H interstitial defect in amorphous InGaZnO4, cooling rate = 3 K/ps, 168-atom supercell, sample 5 by HSE06 (relaxed in HSE06) + transition-state theory with r2SCAN prefactors (remark: a learned potential made the glass; the activation energy is too high, to judge by measurements; the highest saddle's energy is only estimated) -> common logarithm of the defect's diffusion coefficient in cm² s⁻¹, charge state +1, 100 °C -15.4, common logarithm of the defect's diffusion coefficient in cm² s⁻¹, charge state +1, 200 °C -12.5, common logarithm of the defect's diffusion coefficient in cm² s⁻¹, charge state +1, 300 °C -10.6, common logarithm of the defect's diffusion coefficient in cm² s⁻¹, charge state +1, 400 °C -9.3
α-quartz silica in P3221, N(O)–Al(Si), charge 0, spin 1, about C1 symmetry, nucleus: O with 2 Si at 1.59 to 1.63 Å, 2.72 Å from the atom with the most spin by HSE06 -> ¹⁷O A_iso -2.65 MHz, oxygen-17 anisotropic hyperfine constant b, defined by A∥ = a + 2b -1.05 MHz, ¹⁷O quadrupole coupling constant -5.10 MHz, EFG asymmetry parameter η 0.33, site spin magnetisation (Voronoi-cell integration) 0.013 electrons, PAW-sphere s spin population of the atom 0.001 electrons
a-HfO2 (6.7 OH/nm²), reaction O-H* + HfCpCl3 → O-HfCl3* + CpH (HfCpCl3 = trichloro(cyclopentadienyl)hafnium) at a full inhibitor layer of (dimethylamino)trimethylsilane (bound by SiMe3(NMe2) + H* → SiC3H9* + C2H7N; 2.5 per nm²), less one molecule per cell,, lateral cell area: 1.19 nm² by r2SCAN+rVV10 (remark: one patch of a glass that a learned potential made) -> H–C distance between the reacting atoms in the transition state 1.34 angstrom, Hf–O distance between the reacting atoms in the transition state 2.01 angstrom, O–H distance between the reacting atoms in the transition state 1.36 angstrom, shortest of the 5 reacting Hf–C distances at the transition state 2.53 angstrom, TS Hf–C distance (reacting, longest of 5) 3.62 angstrom
2×1-reconstructed Si(001), otherwise Cl-terminated, reaction GaCl3(g) → GaCl2* + Cl* (dissociative adsorption) at the two atoms of one dimer (bare Si and bare Si), 2.36 nm² slab cell by HSE06-D3(BJ)//r2SCAN+rVV10 (remark: r2SCAN+rVV10 missed its lab check on barriers; the saddle may be that of another motion) -> activation barrier relative to the adsorbed state 0.47 eV, transition-state energy relative to the separated reactants -0.75 eV, ΔE‡_rev 1.82 eV
adsorbate-free Ru(0001), Al atom (bonded to 3 N, and to 3 Ru of the surface) of intact adsorbed Al(NMe2)3, coverage 0.99 × 10¹⁴ cm⁻² by RPBE ΔSCF on r2SCAN+rVV10 geometries (remark: not checked against measurements) -> core-level Al 2p3/2 binding-energy shift (relative to Al bonded to 3 N in gaseous Al(NMe2)3, after adding the adsorbate-free surface's work function) -0.37 eV
pristine rutile TiO2(110), surface O atom (bonded to 2 Ti; level with the surface's top heavy atom; one of 6 alike) by r2SCAN+rVV10 -> O–Ti bond length 1.82 angstrom
the reaction SiH2Br* → SiHBr* + H* on Mo(321) by optB88-vdW//rev-vdW-DF2 (remark: not checked against measurements) -> reaction energy for separately adsorbed reactants and products -0.71 eV
HfF4(100) + 1 HfF4 unit, reaction Hf* + F* + H2(g) → HfH* + HF(g) at the added Hf atom (originally bonded to 6 F), lateral cell area of 1.52 nm² by rev-vdW-DF2//r2SCAN+rVV10 (remark: not checked against measurements) -> ΔE_uptake of the ligand 2.06 eV